Calculated properties

According to r2SCAN, Nb3Cr2In [P-1] has a largest site-resolved magnetic moment of 2.78 μ_B. When FeSe (P4/nmm) is measured, the density is 6.7 g/cm³ (300 K) and the cohesive energy is 707 kJ/mol (heats of formation). According to r²SCAN+rVV10, PbO-type iron selenide has a crystal density of 5.33 g/cm³ and a cohesive energy (E$_{coh}$) of 4.20 eV per atom. At the r²SCAN+rVV10 level, lithium indium telluride [R$\bar{3}$m, No. 166] shows a bulk modulus of 36 GPa. According to AFQMC on cohesion (against r²SCAN), Mg3ZnO4 [P-6m2] has a cohesive energy correction ΔE$_{coh}$ from AFQMC of -0.10 eV per atom. At the r²SCAN+rVV10 level, MgBeS$_{2}$ (magnesium beryllium sulfide) [Pna2$_{1}$, No. 33] shows a magnetic moment per atom of 0.0 μB/atom. Experiment gives SnSe (Pnma) a cohesive energy of 619 kJ/mol (heats of formation). Experiment gives SnSe (orthorhombic distorted rock salt, Pnma) a density of 6.18 g/cm³ (300 K). According to r²SCAN+rVV10, tin selenide [R$\bar{3}$m, No. 166] has a crystal density of 5.71 g/cm³ and a cohesive energy (E$_{coh}$) of 3.50 eV per atom. According to r²SCAN+rVV10, Sb$_{2}$B$_{3}$N$_{3}$Te$_{2}$S [P321, No. 150] has a volume per atom of 20 Å³/atom. At the r²SCAN+rVV10 level, Na$_{2}$Mg(SO$_{3}$)$_{2}$·2H$_{2}$O [P$\bar{1}$, No. 2] shows a volume per atom of 11 Å³/atom. At the r2SCAN level, the (10$\bar{1}$4) face of Ti$_{4}$Mo$_{2}$Fe$_{7}$ intermetallic [R$\bar{3}$m, No. 166] shows a WF of 3.7 eV. According to r2SCAN, SrMoSiO$_{6}$ [C2/m, No. 12] has a ΔH$_{f}$ of -2.7 eV per atom. According to r2SCAN, tantalum [Fm$\bar{3}$m, No. 225] has a ΔH$_{f}$ of 0.2 eV per atom. At the derived from diffusion Monte Carlo on cohesion (with LDA's fixed nodes) and from the RPA on formation and cohesion (on r²SCAN's orbitals) level, Ca2SBr2 [R-3m] shows a RPA underbinding in the cohesive energy of 0.31 eV per atom.